With PBE, we obtain for the (11-20) surface of MgZnO2 in R-3m (9.1 Å film) an electron affinity of 3.81 eV.